Cu3 Li1 S1 Se1 in P3m1 by HSE06 → lowest optical phonon frequency at Γ (imaginary shown as negative) -128.6 cm^-1
Ca3N2 (calcium nitride) in P-3m1, -2.4% biaxial strain in the (10-10) plane by HSE06 → lowest optical phonon frequency at Γ (imaginary shown as negative) 124.6 cm^-1
ordered In0.25Al0.75As in P-43m, +1.6% uniaxial strain along [001] by PBEsol → lowest optical phonon frequency at Γ (imaginary shown as negative) 65.00 cm^-1, lattice thermal conductivity at 300 K, averaged over x, y and z 23.14 W/(m K), lattice thermal conductivity perpendicular to the c axis at 300 K 22.97 W/(m K), lattice contribution to the c-axis thermal conductivity at 300 K 23.49 W/(m K), κl,avg (300 K, no isotope scattering) 23.18 W/(m K)
Be1 Hg1 Te3 Zn1 in Cc by SevenNet-l3i5 (machine-learned potential) → lowest optical phonon frequency at Γ (imaginary shown as negative) 29.14 cm^-1